Computed values

When ScTiFe2 (space group P4/mmm) is calculated with OFR2, the computed band gap is 0.00 eV.

When MoIr3Al2 (space group P4/mmm) is calculated with r2SCAN, the computed band gap is 0.00 eV.

When CBrAs (space group R3m) (-1.5% biaxial strain in (0001), no Poisson relaxation) is calculated with r2SCANh, the computed band gap is 3.85 eV.

When ZrRhAl5 (space group P4/mmm) (-2.4% biaxial strain in the (100) plane) is calculated with HSEsol, the computed band gap is 0.00 eV.

We ran OFR2 on AlIn3N3As (space group Pm) and found that its computed band gap is 0.00 eV.

We ran HISS on SbBTe (space group R-3m) and found that its computed band gap is 0.00 eV.

We ran HSE06 on Mo4TiSSe9 (space group P3m1) and found that its computed band gap is 0.00 eV.

We ran HSE06 on Bi2WO6 (space group C2/m) (uniaxially strained by -1.5% along [010]) and found that its computed band gap is 3.09 eV.

When ordered Hg0.6Cd0.4S (space group R3m) (in the Pb3Cd2S5 lattice) is calculated with vdW-DF-C09 (remark: doubtful: the gap is so narrow that the bands may be crossed or inverted), the computed band gap is 0.13 eV.

We ran PBEsol on BaAu2AlSn (space group P4/nmm) (under 2 GPa pressure) and found that its computed band gap is 0.00 eV.

We ran PBEsol0 on SnPtS4 (space group P2/m) and found that its computed band gap is 2.37 eV.

When Ga5Al3Te3Se5 (space group P3m1) (at 2 GPa) is calculated with M06-SX, the computed band gap is 1.04 eV.